First-principles data

compound  space group  system  functional  remark  surface energy γ [J/m2]
PbAs2O6(0001) surface  P-31m  -  r²SCAN  may be polar  1.79
thallium gallium iodide TlGaI4  P21/c  (10-1) surface plane  r2SCAN+rVV10  -  0.19
cesium lead gallium bromide Cs6Pb5GaBr18  P-1  (01-1) surface plane  r2SCAN+rVV10  perhaps lowered by a distortion  0.23
RbGa4O(OH)3F8  P1  (001) surface  r²SCAN  -  0.46
strontium bismuth aluminum oxide Sr2BiAlO6  P21/c  (112) surface plane  r²SCAN  -  1.30
bismuth indium selenide Bi4InSe7  P-3m1  (0001) surface plane  rev-vdW-DF2  -  0.16
tantalum rhenium oxide Ta3Re3O  Fd-3m  (211) surface plane  r²SCAN  -  2.47
half-Heusler TaCoSn  F-43m  (210) surface, no spin  GGA-PBEsol  -  2.67
hafnium platinum tin germanide Hf2Pt2SnGe  P-4m2  (001) surface plane  r2SCAN+rVV10  may be polar  2.29
NbO2  P21/c  (210) surface  r²SCAN  -  1.23
CaLaBiHfO6  R3  (11-20) surface  r²SCAN  -  1.04
PbO  R-3  (0001) surface  r²SCAN  -  0.16
ScInAl2O6  P-3m1  (01-13) surface  r²SCAN  -  1.43
Fe3Co4Ge  P4/mmm  (001) surface  r²SCAN  -  2.38
KNaSbOF5(001) surface  P4212  -  r²SCAN  -  0.13
intermetallic Ta5PtZn2(110) surface  P-4m2  -  r²SCAN  -  2.28